Computed values

Within DFT (r2SCAN), L10 MnPd (P4/mmm) (at 300 K) is found to have a 50% quantile of the κL-weighted phonon frequency distribution of 107 cm⁻¹ and a 90% quantile of the κL-weighted phonon frequency distribution of 178 cm⁻¹.
Within DFT (r2SCAN), O6RhRuSr (No. 149) (at 600 K) is found to have a κL,a of 3.5 W/m-K, a lattice contribution to the b-axis thermal conductivity of 3.5 W/m-K and a κph ∥ c of 1.5 W/m-K.